According to DFT-r2SCAN, off-center N on Si's site in PdSi (space group Pnma) has a defect relaxation volume (192-site supercell) of 0.4 Å3, a nearest defect atom–Si distance of 1.74 Å, a displacement of the N defect atom from its site center of 1.06 Å and a Bader charge on the N point-defect atom of -1.93 e.

According to DFT-HSE06, charge-compensated La/Ce co-doped polar orthorhombic ZrO2 (Pca2_1) with La on 6.25% and Ce on 3.12% of cation sites and vacancies on 1.56% of O sites (no applied stress, random alloy modelled by one Zr29La2CeO63 SQS, single-domain, axis convention: 1 the longest axis, 3 parallel to P on the fluorite-referenced branch) (remark: not checked against measurements) has a 33 component of the piezoelectric stress tensor e of -1.37 C/m2, a 31 component of the piezoelectric stress tensor e of -1.68 C/m2, a 32 component of the piezoelectric stress tensor e of -1.64 C/m2, a 15 component of the piezoelectric stress tensor e of -0.31 C/m2 and a 24 component of the piezoelectric stress tensor e of 0.62 C/m2.

According to a collision-limit estimate on ωB97M-V//PBE0-D3(BJ), the gas-phase reaction AlMe2(OCH2CF3) → AlMe2 + OCH2CF3 (remark: not checked against measurements) has a log10 of the upper-bound first-order rate constant (s⁻¹) in the high-pressure limit at 200 °C of -37.2, a log10 of the upper-bound first-order rate constant (s⁻¹) in the high-pressure limit at 300 °C of -27.3 and a log10 of the upper-bound first-order rate constant (s⁻¹) in the high-pressure limit at 400 °C of -20.4.

According to r2SCAN-D4//ωB97X-D3(BJ), the gas-phase dissociative ionization e⁻ + Rh(hfac)(cod) → Rh(hfac) + cod⁺ + 2 e⁻ (cod: 1,5-cyclooctadiene, hfac: hexafluoroacetylacetonato) (remark: not checked against measurements; a ground state's spin is unsure) has a thermodynamic threshold (T = 0 K) of 12.46 eV.